Computed values

At the PBEsol level, MgPtAl₂ (space group Cmcm, no. 63) shows a logarithmic mean energy of the phonons that couple of 18.2 meV and a product of λ and the phonons' mean square energy of 209 meV². According to PBEsol, Nb₃ReOs₂ (space group P3̄m1, no. 164) has a logarithmic mean energy of the phonons that couple of 10.9 meV, a London penetration depth without defects of 58 nm, a coherence length without defects of 12 nm, a spread of the superconducting gap over the Fermi surface of 30 % and a product of λ and the phonons' mean square energy of 308 meV². According to PBEsol, LiZnAl2 (space group P4/mmm) has a logarithmic mean energy of the phonons that couple of 21.3 meV, a London penetration depth without defects of 28 nm, a coherence length without defects of 3836 nm and a product of λ and the phonons' mean square energy of 270 meV². At the PBEsol level, LiRh₂P (space group Fm3̄m, no. 225) shows a logarithmic mean energy of the phonons that couple of 16.3 meV, a product of λ and the phonons' mean square energy of 123 meV² and a thermodynamic critical field at 0 K of 0 mT. At the PBEsol level, VGa₃ (space group I4/mmm, no. 139) shows a logarithmic mean energy of the phonons that couple of 22.4 meV and a product of λ and the phonons' mean square energy of 43 meV². At the PBEsol level, LaIr2Si2 (space group I4/mmm) shows a logarithmic mean energy of the phonons that couple of 19.8 meV, a London penetration depth without defects of 57 nm, a coherence length without defects of 4083 nm and a product of λ and the phonons' mean square energy of 256 meV². At the PBEsol level, PdTeSe (space group P3̄m1, no. 164) shows a logarithmic mean energy of the phonons that couple of 11.2 meV, a London penetration depth without defects of 44 nm, a coherence length without defects of 830 nm and a product of λ and the phonons' mean square energy of 94 meV². At the PBEsol level, CaLaHg4 (space group P6/mmm) shows a logarithmic mean energy of the phonons that couple of 5.6 meV, a London penetration depth without defects of 59 nm, a coherence length without defects of 737 nm and a product of λ and the phonons' mean square energy of 36 meV².